{"formula": "Cs2TeI4", "sg": "I4/mmm, #139", "case": "Bi atom occupying a Te lattice site, substitution level 1/4", "xc": "PET-OMat-S (machine-learned potential)", "substitution energy [eV]": -0.22}
{"formula": "GdMnSi", "sg": "P4/nmm", "case": "Sb substituting for Si, 1 in 8", "xc": "MACE-MPA-0 (machine-learned potential)", "substitution energy [eV]": 0.61}
{"formula": "Mg4PdAg2", "sg": "R-3m, #166", "case": "Cd atom occupying an Ag lattice site, substitution level 1/8", "xc": "mBEEF", "remark": "doubtful: it includes the strain energy of another functional's geometry", "substitution energy [eV]": 0.28}
{"formula": "IrZn15", "sg": "P-6m2, #187", "case": "Ag atom occupying a Zn lattice site (site 1 of 5), substitution level 1/45", "xc": "HSE06 hybrid DFT", "substitution energy [eV]": -0.09}
{"formula": "ScSi2NbO8", "sg": "I-4, #82", "case": "Bi atom occupying a Si lattice site (site 2 of 2), substitution level 1/4", "xc": "GGA-PBEsol", "substitution energy [eV]": 6.55}
{"formula": "GeAs2Te4", "sg": "R-3m, #166", "case": "B atom occupying a Ge lattice site, substitution level 1/4", "xc": "r2SCAN+rVV10", "substitution energy [eV]": 2.22}
{"formula": "BiSb2GaSe6", "case": "Cd atom occupying a Ga lattice site in a sheet, substitution level 1/4", "xc": "GGA-PBEsol", "substitution energy [eV]": 0.13}
{"formula": "SrNbNO2", "sg": "P4mm, #99", "case": "As atom occupying a N lattice site, substitution level 1/8", "xc": "SCAN+rVV10", "remark": "doubtful: it includes the strain energy of another functional's geometry", "substitution energy [eV]": 2.82}
{"formula": "ScInGe2O7", "sg": "C2, #5", "case": "Ca atom occupying a Sc lattice site, substitution level 1/4", "xc": "GGA-PBEsol", "substitution energy [eV]": 3.65}
{"formula": "In3Ga2Al3As8", "sg": "Cm", "case": "Sn substituting for Al (site 1 of 3), 1 in 9", "xc": "HSE06 hybrid DFT", "remark": "doubtful: it includes the strain energy of another functional's geometry", "substitution energy [eV]": 2.11}
{"formula": "Sc3InAl2N6", "sg": "Pm, #6", "case": "Zr atom occupying a Sc lattice site (site 2 of 3), substitution level 1/6", "xc": "GGA-PBEsol", "substitution energy [eV]": 0.82}
{"formula": "TaNbV2N4", "sg": "P-6m2, #187", "case": "F atom occupying a N lattice site (next to 3 Ta and 3 V), substitution level 1/16", "xc": "GGA-PBEsol", "substitution energy [eV]": 1.49}
{"formula": "Ge2Se3", "sg": "R-3m, #166", "case": "P atom occupying a Se lattice site (6-fold site), substitution level 1/21", "xc": "PET-OMat-S (machine-learned potential)", "remark": "doubtful: it includes the strain energy of another functional's geometry", "substitution energy [eV]": 0.48}
{"formula": "Au9Ga2Bi", "sg": "P6/mmm, #191", "case": "Zn atom occupying a Ga lattice site, substitution level 1/6", "xc": "vdW-DF3-opt2", "remark": "doubtful: it includes the strain energy of another functional's geometry", "substitution energy [eV]": -0.04}
{"formula": "CaHfGeO5", "sg": "C2/c, #15", "case": "F atom occupying an O lattice site (site 1 of 3), substitution level 1/20", "xc": "r2SCAN+rVV10", "substitution energy [eV]": 1.24}
{"formula": "Cs3RbCu2P2", "sg": "Pm, #6", "case": "As atom occupying a P lattice site (10-fold site), substitution level 1/8", "xc": "DFT-LDA", "remark": "doubtful: it includes the strain energy of another functional's geometry", "substitution energy [eV]": -0.02}
{"formula": "Zr5Fe2Pd", "sg": "I4/mcm, #140", "case": "Ni atom occupying a Fe lattice site, substitution level 1/8", "xc": "PET-OMat-S (machine-learned potential)", "substitution energy [eV]": -0.49}
{"formula": "CuGeAsS", "sg": "R3m", "case": "Ga substituting for Ge, 1 in 13", "xc": "r2SCAN-L", "remark": "doubtful: it includes the strain energy of another functional's geometry", "substitution energy [eV]": -0.92}
{"formula": "perovskite YGaO3", "case": "Al atom occupying a Ga lattice site, substitution level 1/8", "xc": "HSE06 hybrid DFT", "substitution energy [eV]": -3.06}
{"formula": "h-tungsten trioxide", "sg": "P63/mcm, #193", "case": "Cl atom occupying an O lattice site (next to 1 W), substitution level 1/18", "xc": "rSCAN", "remark": "doubtful: it includes the strain energy of another functional's geometry", "substitution energy [eV]": 1.89}
{"formula": "Pb2SSe", "sg": "Pm, #6", "case": "Cl atom occupying a S lattice site (site 2 of 3), substitution level 1/6", "xc": "GGA-PBEsol", "remark": "doubtful", "substitution energy [eV]": -0.35}
{"formula": "TaSn3S8", "sg": "P2/m", "case": "Se substituting for S (site 1 of 4), 1 in 16", "xc": "r2SCAN meta-GGA", "remark": "doubtful: it includes the strain energy of another functional's geometry", "substitution energy [eV]": 0.17}
{"formula": "Pb6S5Se", "sg": "Pmmm, #47", "case": "P atom occupying a S lattice site (site 3 of 3), substitution level 1/10", "xc": "HSE06 hybrid DFT", "remark": "doubtful: it includes the strain energy of another functional's geometry", "substitution energy [eV]": 2.07}
{"formula": "A15 Mo3Pt", "sg": "Pm-3n", "case": "Si substituting for Pt, 1 in 8", "xc": "HSE06 hybrid DFT", "substitution energy [eV]": -1.25}